Calculated properties

monoclinic Sc3As2Te (No. 12) by PET-MAD-S 1.6 (machine-learned potential) => shear modulus (Hill average) 53.09 GPa, Young's modulus (Hill average) 129.3 GPa, Poisson's ratio (Hill average) 0.218, longitudinal speed of sound in a polycrystal 5.343 km/s, transverse speed of sound in a polycrystal 3.208 km/s, elastic Debye temperature 376.4 K
rhombohedral MgV2HfO6 (No. 146), point defect Zr_Hf, 1 out of 4 by r²SCAN+D3(BJ) => net spin moment of the cell 16 μB, largest spin moment on one atom 1.658 μB
trigonal Ti6Al2O(0001) (No. 164), thickness t = 4.6 Å by r2SCAN meta-GGA => mean distance to the nearest neighbour 2.227 Å, distance between the film's outermost nuclei 2.380 Å, shortest distance between two atoms 2.050 Å
tetragonal Hf2CuIn(100) (No. 139), thickness t = 8.8 Å by r2SCAN meta-GGA => mean distance to the nearest neighbour 2.791 Å, distance between the film's outermost nuclei 6.803 Å, shortest distance between two atoms 2.686 Å
A15 Mo3Pt, point defect Ti_Mo, 1 out of 24 by HSE06 hybrid DFT (remark: doubtful) => substitution energy -1.42 eV
La2YRh4Sb3 (P-4m2) by r2SCAN meta-GGA => lattice constant a 4.425 Å, lattice constant c 11.37 Å
orthorhombic Cd4ZnSe2Te3(010) (No. 44), thickness t = 4.4 Å by r2SCAN meta-GGA => surface energy 0.26 J/m2
Sc2PBi (R-3m), (11-20) surface, 9.5 Å film by r2SCAN meta-GGA => surface energy 1.21 J/m2
CaRhFeAs2 (F222) by HSE06 hybrid DFT => density of states within about 0.4 eV of the Fermi level 0.253 states/eV per atom
tetragonal ZrInTe (No. 129), point defect I_Te, 1 out of 8 by DFT (PBEsol) => substitution energy 0.27 eV
TaFeRhZn (F-43m), (110) surface, 6.4 Å film by r2SCAN meta-GGA => net magnetic moment 0.42 μB/atom
tetragonal Ti2Pt2NiCuAl2 (No. 115) by r2SCAN meta-GGA => lattice constant a 4.309 Å, lattice constant c 6.076 Å
monoclinic V10Mo(001) (No. 12), thickness t = 16.8 Å by r2SCAN meta-GGA => mean distance to the nearest neighbour 2.484 Å, distance between the film's outermost nuclei 15.70 Å, shortest distance between two atoms 2.308 Å
orthorhombic Sc5ZrRh6 (No. 65) by DFT (PBEsol) (remark: without LO-TO splitting) => highest zone-center phonon frequency 304 cm-1
orthorhombic Ba2PtSi (No. 38), point defect Ge_Si, 1 out of 8 by HSE12s => density of states within about 0.4 eV of the Fermi level 0.477 states/eV per atom
hexagonal BaLaPt8B2 (No. 191), point defect C_i⁰, calculated in a cell of 36 atoms by r²SCAN+D3(BJ) => density of states within about 0.4 eV of the Fermi level 0.355 states/eV per atom
monoclinic CoTeI (No. 12), 2D sheet, 1 ML by r²SCAN+rVV10 => mean distance to the nearest neighbour 2.552 Å, height between the outermost atoms 3.015 Å, lattice constant a 3.730 Å, lattice constant b 6.617 Å
hexagonal Sc2RhGa3(10-10) (No. 194), thickness t = 13.6 Å by HSE12s (remark: doubtful: it includes the strain energy of another functional's geometry) => surface energy 1.37 J/m2
monoclinic TiVCl6 (No. 12), point defect Cd_V, 1 out of 4 by rVV10 => calculated gap between filled and empty levels 0.157 eV
triclinic SrInBF6 (No. 1), 2D sheet, 2-layer slab by vdW-DF => mean electron effective mass 0.71 m_e
Si2C (I41/amd), (110) surface, 4.6 Å film by HSE03 (remark: doubtful: it includes the strain energy of another functional's geometry) => surface energy 2.35 J/m2
monoclinic KTaS5 (No. 14), point defect V_K⁰ (9-fold site), 56-site supercell, all Δμ = 0 relative to the elemental phases by PET-MAD-S 1.6 (machine-learned potential) => formation energy 3.32 eV
tetragonal BPSe4(100) (No. 82), thickness t = 5.6 Å by r2SCAN meta-GGA => surface energy 0.30 J/m2
IrPS3Se (C2/m) by r²SCAN+D3(BJ) => formation energy -0.42 eV/atom
hexagonal CoNi5(11-20) (No. 187), thickness t = 4.9 Å by DFT (PBEsol) => work function 4.55 eV
rhombohedral ordered Zr0.375Ti0.625N (No. 166), point defect C_N (site 3 of 4), x_C = 12.5% by TASK => density of states within about 0.4 eV of the Fermi level 0.342 states/eV per atom
hexagonal Zr2AuC (No. 194), point defect V_Zr⁰, calculated in a cell of 32 atoms by HSE06 hybrid DFT => density of states within about 0.4 eV of the Fermi level 0.559 states/eV per atom
tetragonal MoCo3Al2(110) (No. 123), thickness t = 5.8 Å by DFT (PBEsol) => work function 4.79 eV
orthorhombic HfPd8Al2(010) (No. 71), thickness t = 10.3 Å by vdW-DF-cx => density of states within about 0.2 eV of the Fermi level 0.333 states/eV per atom
ilmenite-type ZnSnO3 (R-3), Co substituting for Zn, 25% Co by PBEsol+SOC => net spin moment of the cell 3.011 μB, largest spin moment on one atom 2.583 μB, largest orbital moment on one atom, in size 0.159 μB
tetragonal Zr4NiGa (No. 124) by DFT-LDA => formation energy -0.41 eV/atom
monoclinic Ta2WV3C6 (No. 12), point defect Vac_V⁰ (site 1 of 2), 24-site supercell, all Δμ = 0 relative to the elemental phases by rev-vdW-DF2 (remark: doubtful: it includes the strain energy of another functional's geometry) => formation energy 4.38 eV